First-principles data

Compound	Space group	Case	Method	Remark	Specific surface energy [J m⁻²]	experimental value
Cu₂RhZr₃	Cmmm, no. 65	(100) slab, 9.1-Å-thick slab	DFT (PBE)	doubtful: it includes the strain energy of another functional's geometry	1.52	-
CdHgZn3S5	R3m	(11-20) surface, 5.9 Å film	DFT (PBEsol)	-	0.40	-
WTaO₄	I4₁md, no. 109	(110) slab, 7.4-Å-thick slab	SevenNet-0 (machine-learned potential)	-	0.97	-
AlCuAg	Imm2, no. 44	(100) slab, 6.0-Å-thick slab	PET-MAD-S 1.6 (machine-learned potential)	doubtful	1.44	-
baddeleyite-type NbNO	P2₁/c, no. 14	(010) slab, 7.5-Å-thick slab	DFT (PBEsol)	-	2.93	-
SnGe2SeTe2	P3m1	(010) surface, 6.3 Å film	PET-MAD-S 1.6 (machine-learned potential)	-	0.44	-
Cu	Fm-3m	(111) surface, 8.4 Å film	PBE+D3	doubtful: it includes the strain energy of another functional's geometry	2.08	Cu (fcc, Fm-3m): mean surface energy 1.7 J/m²
α-quartz SiO2	P3121	(0001) surface, 16.4 Å film	DFT (PBE)	doubtful: it includes the strain energy of another functional's geometry	2.29	SiO2 (quartz, P3121): mean surface energy 0.78 J/m² (powder)
NbNiSi	F-43m	(110) surface, 9.9 Å film	DFT (PBEsol)	-	2.01	-
SnGe₂O₆	C2/c, no. 15	(001) slab, 10.6-Å-thick slab	LAK	doubtful: it includes the strain energy of another functional's geometry	1.60	-
hcp Ag	P63/mmc	(0001) surface, 9.5 Å film	PET-MAD-S 1.6 (machine-learned potential)	-	0.90	Ag (Fm-3m): mean surface energy 1.14 J/m² (crystal-vapour)
wurtzite indium arsenide	P6₃mc, no. 186	(112̄0) slab, 12.9-Å-thick slab	DFT (PBEsol)	-	0.48	InAs (F-43m): surface energy 0.43 J/m² (single crystal, (110) face, indentation)
indium monotelluride	C2/m, no. 12	(110) slab, 8.3-Å-thick slab	DFT (PBEsol)	-	0.22	-
matlockite PbFCl	-	(100) slab, 6.1-Å-thick slab	RPBE	-	0.30	-
ZnMgSSe	P3m1, no. 156	(112̄0) slab, 10.1-Å-thick slab	SCAN	doubtful: it includes the strain energy of another functional's geometry	0.41	-
AlGaS₃	C2/m, no. 12	(001) slab, 13.5-Å-thick slab	DFT (r2SCAN)	-	0.74	-